DFT results

MACE-MPA-0 (machine-learned potential) run on Sr2ScTaO6 (space group C2/c) finished: lowest zone-center optical phonon frequency (negative if imaginary) = -67.15 cm-1